First-principles data

Q: What does RPBE give for ruthenium monosilicide in #221 (under equibiaxial tensile strain in the (100) plane, relaxed along the normal) (remark: not checked against measurements; in r2SCAN an instability sets in before the peak)?
A: The ideal biaxial tensile strength σ_id (first peak in true stress) is 36.9 GPa and the biaxial engineering strain at peak stress is 14 %.

Task: estimate the DFT (r2SCAN) result for aluminium arsenide in #216 (under equibiaxial tensile strain in the (100) plane, relaxed along the normal) (remark: not checked against measurements).
Answer: ideal biaxial tensile strength σ_id (first peak in true stress) 14.7 GPa, biaxial engineering strain at peak stress 22 % and ideal-strength-to-biaxial-modulus ratio 0.123

Task: estimate the DFT (r2SCAN) result for niobium(III) nitride in #225 (under equibiaxial tensile strain in the (100) plane, relaxed along the normal) (remark: not checked against measurements; in r2SCAN the structure is unstable, or nearly so, even before it's strained; earlier instabilities weren't tested).
Answer: ideal biaxial tensile strength σ_id (first peak in true stress) 39.6 GPa, biaxial engineering strain at peak stress 14 % and ideal-strength-to-biaxial-modulus ratio 0.051